Simulation summary

Calculations on Sr2YRhO6 (space group P21/c) with DFT-r2SCAN yield a ρλ along the worst axis of 45.6 ×10⁻¹⁶ Ω m² and a transport spin polarization Pt of -100 %. Calculations on orthorhombic SrNi₂In₅ (space group Immm) with DFT-r2SCAN yield a position of the reflectivity dip of 520 nm and a reflectivity at the dip of 52 %. With r2SCAN+U, we obtain for monoclinic AgZnNiF₆ (space group C2/c) a band gap pressure coefficient of -31.0 meV/GPa, a calculated derivative of the band gap with respect to ln V of 2.28 eV, a calculated V(∂Eg^dir/∂V) of 2.40 eV, a log-log slope of magnetic moment versus volume of 0.02 and a bulk modulus of 73.5 GPa. Calculations on LaCoIn (space group C2/m) with DFT-r2SCAN yield a log-log slope of magnetic moment versus volume of 2.68 and a bulk modulus of 59.1 GPa. Calculations on TlNpBr6 (space group C2/m) with r2SCAN+rVV10 yield an intralayer electron effective mass of 14 m_e, a m*_DOS (electrons) of 7.2 m_e, a Nc at 300 K of 4.9e+20 cm^-3, a gap to the next-higher conduction band in the same spin channel of 0.00 eV, a hole effective mass of 5.3 m_e and an in-plane hole effective mass of 22 m_e. Measurements on Hf (hcp, P63/mmc) find a longitudinal speed of sound of 3671 m/s (293 K) and a transverse speed of sound of 2000 m/s. Measurements on Hf (hex, P63/mmc) find a Debye temperature of 252 K. With DFT-r2SCAN, we obtain for hexagonal Hf (hafnium) (space group P6₃/mmc) (remark: metallic, and in good metals electrons carry most of the heat) an electron thermal conductivity ke at 300 K (WF law) of 14 W/(m K), a Pugh's ductility index (B/G) of 1.93, a P-wave velocity VP of 3.68 km s⁻¹, a transverse sound velocity of 2.04 km s⁻¹, an average elastic wave velocity vm of 2.27 km s⁻¹, a TD of 240 K and a κph,min of 0.54 W/(m K). Calculations on AgCdInS3 (space group Cm) with r2SCAN+rVV10 yield a m*_DOS (electrons) of 0.13 m_e, a Nc at 300 K of 1.2e+18 cm^-3, an energy difference between the first and second conduction bands of 2.44 eV, a hole effective mass of 0.81 m_e, a hole DOS mass mdh of 2.5 m_e and an effective valence band density of states (300 K) of 1e+20 cm^-3. Calculations on orthorhombic In₂GaBr₃ (space group Immm) with r2SCAN+rVV10 yield a number of 5s electrons per indium atom in filled states of 1.9, a VBM-referenced center of mass of the occupied In 5s partial DOS of -3.18 eV, a number of 5p electrons per indium atom in filled states of 0.9, a number of 4s electrons per gallium atom in filled states of 1.9, a VBM-referenced center of mass of the occupied Ga 4s partial DOS of -4.02 eV and a number of 4p electrons per gallium atom in filled states of 0.9. Calculations on monoclinic C₇H₇N₅ (space group P2₁/c) with r2SCAN+rVV10 yield an average QTAIM atomic volume of C of 8.9 Å³, an average QTAIM atomic volume of H of 5.4 Å³ and an average QTAIM atomic volume of N of 15.1 Å³. Calculations on hexagonal LaMgPt (space group P6̄2m) with DFT-r2SCAN yield a plasma energy ħω_p of 3.21 eV, an rms electron group velocity at EF of 3.40 ×10⁵ m/s, a ρ0 × λ of 17.8 ×10⁻¹⁶ Ω m², a smallest intraband plasma frequency of 2.81 eV, a largest intraband plasma frequency of 3.89 eV and a resistivity–mean free path product along the best axis of 12.2 ×10⁻¹⁶ Ω m². Calculations on monoclinic C₇H₁₂N₂O₆ (space group P2₁) with r2SCAN+rVV10 yield an average QTAIM atomic volume of C of 7.4 Å³, an average QTAIM atomic volume of H of 3.6 Å³, an average QTAIM atomic volume of O of 17.5 Å³ and an average QTAIM atomic volume of N of 15.3 Å³. Calculations on monoclinic SrCr(AsO₄)₂ (space group C2/m) with r2SCAN+U yield a me*[100] of 1.7 m_e and an electron m* (∥ b) of 3.9 m_e.